Holes in Sr3SeS2 (space group P-3m1) was studied in HSE06 + SOC, where its largest ratio of power factor to scattering time at 300 K equals 4.9 ×10¹⁰ W/(m K² s), its largest ratio of power factor to scattering time at 600 K equals 13 ×10¹⁰ W/(m K² s) and its largest ratio of power factor to scattering time at 900 K equals 24 ×10¹⁰ W/(m K² s).
Electron transport in monoclinic Bi2O2(SO4) (space group C2/c) was studied in r2SCAN + SOC, where its largest ratio of power factor to scattering time at 300 K equals 4.5 ×10¹⁰ W/(m K² s), its largest ratio of power factor to scattering time at 600 K equals 14 ×10¹⁰ W/(m K² s) and its largest ratio of power factor to scattering time at 900 K equals 23 ×10¹⁰ W/(m K² s).
Within HSE, electron transport in zircon-type ErVO4 is found to have a largest ratio of power factor to scattering time at 300 K of 4.4 ×10¹⁰ W/(m K² s), a largest ratio of power factor to scattering time at 600 K of 12 ×10¹⁰ W/(m K² s) and a largest ratio of power factor to scattering time at 900 K of 20 ×10¹⁰ W/(m K² s).
Within r2SCAN + SOC, p-type transport in molybdenite (MoS2) (space group P63/mmc) (remark: The undoped crystal's own electrons and holes change the coefficient by 10 μV/K or more up to 10¹⁸ per cm³ at 900 K, and the second set's often at heavier doping and lower temperature too. Those values hang on the gap, and on giving electrons and holes the same relaxation time. r2SCAN usually makes a gap too narrow. HSE06 gives these bands a gap of 1.46 eV) is found to have a largest ratio of power factor to scattering time at 300 K of 3.7 ×10¹⁰ W/(m K² s), a largest ratio of power factor to scattering time at 600 K of 11 ×10¹⁰ W/(m K² s) and a largest ratio of power factor to scattering time at 900 K of 19 ×10¹⁰ W/(m K² s).
Within r2SCAN + SOC, electron transport in tetragonal Ag2HgSiSe4 (space group I-42m) (remark: The undoped crystal's own electrons and holes change the coefficient by 10 μV/K or more up to 10¹⁸ per cm³ at 600 K and up to 10¹⁹ at 900 K, and the second set's often at heavier doping and lower temperature too. Those values hang on the gap, and on giving electrons and holes the same relaxation time. r2SCAN usually makes a gap too narrow. HSE06 gives these bands a gap of 0.94 eV) is found to have a highest power factor normalised by the relaxation time at 600 K with a Seebeck coefficient of magnitude no less than 100 microvolts per K of 3.1 ×10¹⁰ W/(m K² s) and a highest power factor normalised by the relaxation time at 900 K with a Seebeck coefficient of magnitude no less than 100 microvolts per K of 10 ×10¹⁰ W/(m K² s).
P-type transport in orthorhombic HgO was studied in HSE06 + SOC, where its largest ratio of power factor to scattering time at 300 K equals 24 ×10¹⁰ W/(m K² s), its largest ratio of power factor to scattering time at 600 K equals 59 ×10¹⁰ W/(m K² s) and its largest ratio of power factor to scattering time at 900 K equals 88 ×10¹⁰ W/(m K² s).
Within r2SCAN + SOC, electron transport in pseudobrookite-type MgTi2O5 is found to have a largest ratio of power factor to scattering time at 300 K of 13 ×10¹⁰ W/(m K² s), a largest ratio of power factor to scattering time at 600 K of 25 ×10¹⁰ W/(m K² s) and a largest ratio of power factor to scattering time at 900 K of 34 ×10¹⁰ W/(m K² s).
Within r2SCAN + SOC, electron transport in monoclinic SbAsO4 (space group P21/m) is found to have a largest ratio of power factor to scattering time at 300 K of 17 ×10¹⁰ W/(m K² s), a largest ratio of power factor to scattering time at 600 K of 47 ×10¹⁰ W/(m K² s) and a largest ratio of power factor to scattering time at 900 K of 71 ×10¹⁰ W/(m K² s).
Holes in rock-salt BaO (space group Fm-3m) was studied in HSE06 + SOC, where its largest ratio of power factor to scattering time at 300 K equals 29 ×10¹⁰ W/(m K² s), its largest ratio of power factor to scattering time at 600 K equals 82 ×10¹⁰ W/(m K² s) and its largest ratio of power factor to scattering time at 900 K equals 130 ×10¹⁰ W/(m K² s).
Within HSE06 + SOC, holes in HfTiO4 (space group P2/c) is found to have a largest ratio of power factor to scattering time at 300 K of 14 ×10¹⁰ W/(m K² s), a largest ratio of power factor to scattering time at 600 K of 40 ×10¹⁰ W/(m K² s) and a largest ratio of power factor to scattering time at 900 K of 56 ×10¹⁰ W/(m K² s).
Within r2SCAN + SOC, electron transport in cubic CdO2 (space group Pa-3) is found to have a largest ratio of power factor to scattering time at 300 K of 20 ×10¹⁰ W/(m K² s), a largest ratio of power factor to scattering time at 600 K of 37 ×10¹⁰ W/(m K² s) and a largest ratio of power factor to scattering time at 900 K of 54 ×10¹⁰ W/(m K² s).
Within r2SCAN + SOC, holes in Ba4AgAuO6 (space group Cmcm) is found to have a largest ratio of power factor to scattering time at 300 K of 7.9 ×10¹⁰ W/(m K² s), a largest ratio of power factor to scattering time at 600 K of 17 ×10¹⁰ W/(m K² s) and a largest ratio of power factor to scattering time at 900 K of 21 ×10¹⁰ W/(m K² s).
Within HSE06 + SOC, p-type transport in triclinic Pb2VO2F5 (space group P-1) is found to have a largest ratio of power factor to scattering time at 300 K of 9.1 ×10¹⁰ W/(m K² s), a largest ratio of power factor to scattering time at 600 K of 17 ×10¹⁰ W/(m K² s) and a largest ratio of power factor to scattering time at 900 K of 21 ×10¹⁰ W/(m K² s).
Electron transport in orthorhombic Ca2PtO4 (space group Pbam) was studied in HSE06 + SOC, where its largest ratio of power factor to scattering time at 300 K equals 20 ×10¹⁰ W/(m K² s), its largest ratio of power factor to scattering time at 600 K equals 40 ×10¹⁰ W/(m K² s) and its largest ratio of power factor to scattering time at 900 K equals 51 ×10¹⁰ W/(m K² s).
Within HSE06 + SOC, electron transport in triclinic MgGaAlTeSe3 (space group P1) is found to have a largest ratio of power factor to scattering time at 300 K of 5.1 ×10¹⁰ W/(m K² s), a largest ratio of power factor to scattering time at 600 K of 17 ×10¹⁰ W/(m K² s) and a largest ratio of power factor to scattering time at 900 K of 33 ×10¹⁰ W/(m K² s).
Electrons in Ta12WO33 (space group C2) was studied in HSE06 + SOC, where its largest ratio of power factor to scattering time at 300 K equals 4.0 ×10¹⁰ W/(m K² s), its largest ratio of power factor to scattering time at 600 K equals 7.8 ×10¹⁰ W/(m K² s) and its largest ratio of power factor to scattering time at 900 K equals 11 ×10¹⁰ W/(m K² s).
P-type transport in orthorhombic Ag2HgGeTe2S2 (space group Fmm2) was studied in HSE06 + SOC, where its largest ratio of power factor to scattering time at 300 K equals 16 ×10¹⁰ W/(m K² s), its largest ratio of power factor to scattering time at 600 K equals 38 ×10¹⁰ W/(m K² s) and its largest ratio of power factor to scattering time at 900 K equals 54 ×10¹⁰ W/(m K² s).
Electron transport in tetragonal BaSrO2 (space group P4/mmm) was studied in HSE06 + SOC, where its largest ratio of power factor to scattering time at 300 K equals 10 ×10¹⁰ W/(m K² s), its largest ratio of power factor to scattering time at 600 K equals 30 ×10¹⁰ W/(m K² s) and its largest ratio of power factor to scattering time at 900 K equals 54 ×10¹⁰ W/(m K² s).
P-type transport in monoclinic SmTiO3Cl (space group C2/m) was studied in HSE, where its largest ratio of power factor to scattering time at 300 K equals 23 ×10¹⁰ W/(m K² s), its largest ratio of power factor to scattering time at 600 K equals 29 ×10¹⁰ W/(m K² s) and its largest ratio of power factor to scattering time at 900 K equals 30 ×10¹⁰ W/(m K² s).
Within r2SCAN + SOC, p-type transport in triclinic ZnInAlTeSe3 (space group P1) is found to have a largest ratio of power factor to scattering time at 300 K of 10 ×10¹⁰ W/(m K² s), a largest ratio of power factor to scattering time at 600 K of 30 ×10¹⁰ W/(m K² s) and a largest ratio of power factor to scattering time at 900 K of 47 ×10¹⁰ W/(m K² s).
Within r2SCAN + SOC, p-type transport in triclinic SiAsS (space group P-1) is found to have a largest ratio of power factor to scattering time at 300 K of 6.4 ×10¹⁰ W/(m K² s), a largest ratio of power factor to scattering time at 600 K of 17 ×10¹⁰ W/(m K² s) and a largest ratio of power factor to scattering time at 900 K of 29 ×10¹⁰ W/(m K² s).
Holes in LiLa2SbO6 (space group P21/c) was studied in r2SCAN + SOC, where its largest ratio of power factor to scattering time at 300 K equals 19 ×10¹⁰ W/(m K² s), its largest ratio of power factor to scattering time at 600 K equals 20 ×10¹⁰ W/(m K² s) and its largest ratio of power factor to scattering time at 900 K equals 19 ×10¹⁰ W/(m K² s).
Within HSE06 + SOC, p-type transport in monoclinic Ba2GaSnAs (space group P21/m) is found to have a largest ratio of power factor to scattering time at 300 K of 4.2 ×10¹⁰ W/(m K² s), a largest ratio of power factor to scattering time at 600 K of 11 ×10¹⁰ W/(m K² s) and a largest ratio of power factor to scattering time at 900 K of 16 ×10¹⁰ W/(m K² s).
Holes in Mg2Rh5AlB2 (space group P4/mbm) was studied in r2SCAN + SOC (remark: The undoped crystal's own electrons and holes change the coefficient by 10 μV/K or more up to 10²¹ per cm³ at 300 K, up to 10²¹ at 600 K and up to 10²¹ at 900 K, and the second set's often at heavier doping and lower temperature too. Those values hang on the overlap, and on giving electrons and holes the same relaxation time. r2SCAN can close a real gap), where its largest ratio of power factor to scattering time at 300 K equals 2.7 ×10¹⁰ W/(m K² s), its largest ratio of power factor to scattering time at 600 K equals 9.0 ×10¹⁰ W/(m K² s) and its largest ratio of power factor to scattering time at 900 K equals 18 ×10¹⁰ W/(m K² s).
Within HSE06 + SOC, electron transport in tetragonal ThNBr (space group P4/nmm) is found to have a largest ratio of power factor to scattering time at 300 K of 3.3 ×10¹⁰ W/(m K² s), a largest ratio of power factor to scattering time at 600 K of 9.4 ×10¹⁰ W/(m K² s) and a largest ratio of power factor to scattering time at 900 K of 16 ×10¹⁰ W/(m K² s).
Electron transport in monoclinic Ag2HgSnSe3S (space group Cm) was studied in r2SCAN + SOC (remark: The undoped crystal's own electrons and holes change the coefficient by 10 μV/K or more up to 10¹⁸ per cm³ at 600 K and up to 10¹⁹ at 900 K, and the second set's often at heavier doping and lower temperature too. Those values hang on the gap, and on giving electrons and holes the same relaxation time. r2SCAN usually makes a gap too narrow. HSE06 gives these bands a gap of 0.57 eV), where its highest power factor normalised by the relaxation time at 600 K with a Seebeck coefficient of magnitude no less than 100 microvolts per K equals 2.6 ×10¹⁰ W/(m K² s) and its highest power factor normalised by the relaxation time at 900 K with a Seebeck coefficient of magnitude no less than 100 microvolts per K equals 5.1 ×10¹⁰ W/(m K² s).
Electron transport in monoclinic HfTi2Pd4As4 (space group Pm) was studied in HSE06 + SOC, where its largest ratio of power factor to scattering time at 300 K equals 2.0 ×10¹⁰ W/(m K² s), its largest ratio of power factor to scattering time at 600 K equals 3.2 ×10¹⁰ W/(m K² s) and its largest ratio of power factor to scattering time at 900 K equals 2.3 ×10¹⁰ W/(m K² s).
Electron transport in hexagonal SrBe3O4 (space group P-62c) was studied in r2SCAN + SOC, where its largest ratio of power factor to scattering time at 300 K equals 2.9 ×10¹⁰ W/(m K² s), its largest ratio of power factor to scattering time at 600 K equals 8.0 ×10¹⁰ W/(m K² s) and its largest ratio of power factor to scattering time at 900 K equals 15 ×10¹⁰ W/(m K² s).
Within r2SCAN + SOC, electron transport in monoclinic Ba2Zr3O8 (space group C2/m) is found to have a largest ratio of power factor to scattering time at 300 K of 7.8 ×10¹⁰ W/(m K² s), a largest ratio of power factor to scattering time at 600 K of 25 ×10¹⁰ W/(m K² s) and a largest ratio of power factor to scattering time at 900 K of 38 ×10¹⁰ W/(m K² s).
Within r2SCAN + SOC, holes in Cs2PtCl4 (space group P4/mmm) (remark: The holes are so heavy that they may hop rather than move in bands, which the calculation assumes) is found to have a largest ratio of power factor to scattering time at 300 K of 3.0 ×10¹⁰ W/(m K² s), a largest ratio of power factor to scattering time at 600 K of 3.6 ×10¹⁰ W/(m K² s) and a largest ratio of power factor to scattering time at 900 K of 3.7 ×10¹⁰ W/(m K² s).
Within r2SCAN + SOC, electrons in Be4Si2O7(OH)2 (space group Cmc21) is found to have a largest ratio of power factor to scattering time at 300 K of 3.0 ×10¹⁰ W/(m K² s), a largest ratio of power factor to scattering time at 600 K of 8.4 ×10¹⁰ W/(m K² s) and a largest ratio of power factor to scattering time at 900 K of 15 ×10¹⁰ W/(m K² s).
Within HSE06 + SOC, holes in ZnBeS2 (space group Pna21) is found to have a largest ratio of power factor to scattering time at 300 K of 8.7 ×10¹⁰ W/(m K² s), a largest ratio of power factor to scattering time at 600 K of 29 ×10¹⁰ W/(m K² s) and a largest ratio of power factor to scattering time at 900 K of 52 ×10¹⁰ W/(m K² s).